crystal  space group  method  bulk modulus [GPa]
PdPtNi2  No. 65  EAM (force field)  198